Computed values

[MS0] Sc3Al3N2O6 (C2/m), neutral missing scandium atom (6-fold site), simulation box of 28 atoms (remark: doubtful: the moment doesn't fit the electron count, so bands are partly filled on this k-mesh): net spin moment of the cell = 2.071 μB, largest spin moment on one atom = 0.576 μB